DFT results

| compound | symmetry | method | computed electronic band gap [eV] |
|---|---|---|---|
| Ba<sub>2</sub>Pt<sub>3</sub> | #164 | HISS | 0.0 |